Calculated properties

Task: estimate the DFT-LDA result for perovskite CaTiO3:Na,Nb (4 Na_Ca + 4 Nb_Ti per 8 f.u.) (single stress-free SQS, space group P1, pseudocubic axes a ≤ b ≤ c, single-domain response at 0 K and constant strain) (remark: the same calculation in r2SCAN+rVV10 missed its lab check; the perovskite cell's tilts and polarity may come from its cation order; the cell is polar, so this may be a frozen ferroelectric's response; r2SCAN+rVV10 overestimates undoped CaTiO3's permittivity).
Answer: lowest principal value of the static dielectric constant κ 91.3, intermediate principal value of the static permittivity tensor 149 and largest principal static dielectric constant 166

Q: What does PBEsol + non-self-consistent spin-orbit coupling on rescaled r2SCAN geometries give for a free-standing 2.95 nm thick (110) film of WSi2 [I4/mmm] (13 atomic layers)?
A: The N(E_F) is 0.257 states/(eV atom).

Q: What does LAK on r2SCAN geometries give for an In atom (bonded to 5 O; 3.09 Å from the defect) at interstitial H (charge +1; as a hydroxyl; nearest metals Zn at 2.5 Å, Zn at 2.5 Å, In at 2.7 Å, In at 2.7 Å and In at 2.8 Å) in amorphous In-Zn oxide (In:Zn = 5:1) (remark: such values missed their lab check, which had only other elements; a learned potential made the glass)?
A: The ¹¹⁵In nuclear quadrupole coupling constant (C_Q) is -243 MHz.

Task: estimate the DFT (PBEsol) result for Pca2₁ Hf0.5Zr0.5O2:N (3.12% anion-site substitution, 1.56% of O sites vacant for charge compensation) ((111) film, +2% biaxial strain, Hf16Zr16O61N2 SQS cell, single domain, axis 1 = long axis, axis 3 ∥ P (fluorite reference)) (remark: not checked against measurements).
Answer: effective piezoelectric coefficient d33,f of a clamped film along the film normal -0.42 pm/V

Q: What does r2SCAN+rVV10//rev-vdW-DF2 give for SiH2I on Co/Si-terminated CoSi(100) with 3.4 preadsorbed CO per nm² (lateral cell area: 1.17 nm²) (remark: the same calculation in rev-vdW-DF2 missed its lab check on clean surfaces; the slab's lower magnetic state isn't used)?
A: The formation energy taking SiH4(g), HI(g) and H2(g) as reference states is -3.13 eV and the adsorption energy difference from the bare surface (positive if weaker) is -0.11 eV.

Task: estimate the TASK result for an As-for-Si substitution at a Si dangling bond with three N back-bonds near the interface of Si3N4 on polar Al0.25Ga0.75N surfaces (1.0 Å deep in a-Si3N4 on N-face Al0.25Ga0.75N (000-1), interface 2) (remark: one site in one model; one charge is only metastable; the glass itself may hold the carrier; includes a wider rearrangement of the stack; the same calculation in HSE06 missed its lab check).
Answer: trap energy E_T − E_V for the +1/0 transition, with respect to the Al0.25Ga0.75N valence band 0.06 eV

Q: What does HISS give for a silicon-site vacancy (V_Si) in zircon-type ZrSiO4 (M_tot = 2 μ_B at q = 0, M_tot = 1 μ_B at q = -1) (remark: the same atoms are lower as another defect; this method missed its lab check)?
A: The E(0/-) - E_VBM is 2.82 eV and the E_CBM - E(0/-) is 4.60 eV.

Q: What does r2SCAN-D4//rev-vdW-DF2 give for solid Ga(C8H7F3NO2)3 (C8H7F3NO2 has SMILES Cc1nc(C=C([O-])C(F)(F)F)oc1C) (molecular crystal, space group Pbca, 8 formula units per primitive cell, hypothetical packing copied from the Al analogue) (remark: the same calculation in rev-vdW-DF2 missed its lab check on differences between like compounds)?
A: The sublimation energy excluding zero-point and thermal contributions is 151.3 kJ/mol, the approximate solid-to-gas enthalpy change at 298 K (static energy change − 2RT) is 146.4 kJ/mol and the D4 term of the sublimation energy excluding zero-point and thermal effects is 96.1 kJ/mol.

Q: What does ωB97M-V//r2SCAN+rVV10 give for the reaction YCl3* + PMe3(g) → YCl3(PMe3)* at a top Y atom (originally bonded to 5 O) on clean bixbyite Y2O3(111) (A = 1.94 nm² per surface cell) (remark: not checked against measurements; a state may be metastable)?
A: The ΔE of ligand uptake is -0.44 eV.

Task: estimate the r2SCAN ΔSCF on r2SCAN+rVV10 geometries result for a Cl atom (bonded to Hf) of intact adsorbed HfCl4 on hydroxyl-terminated wurtzite ZnO(0001) with bridging OH at a surface density of 5.6 nm⁻² (adsorption density 0.92 nm⁻²) (remark: its lab check passed, but had no case like this; the slab has an unscreened polarization field; the slab's own field lowers the top's lines by roughly 0.2 eV against the substrate's; a bond of the surface opens).
Answer: Cl 2p3/2 binding energy (referenced to the vacuum level of the adsorbate-free surface, calibrated to one measured line) 202.55 eV

Q: What does rev-vdW-DF2 with HSE06 band edges give for a silver dopant on an antimony site (Ag_Sb) in rhombohedral antimony tritelluride (μ_i = μ_i(pure element) for every species) (remark: an unsure finite-size correction; not checked against measurements)?
A: The ΔH_f (E_F = E_VBM + E_g/2) is 0.05 eV and the most stable charge state with the Fermi level at midgap is -2 e.

Task: estimate the PBEsol on HSE06 geometries result for the arsenic–vacancy complex (As_Ga–V_Ga) in cubic gallium(III) arsenide (charge 0, spin 1/2, about C1 symmetry, nucleus: As with 3 Ga at 2.43 to 2.46 Å, with the most spin) (remark: probably depends on the cell's size).
Answer: Voronoi spin population of the atom 0.298 electrons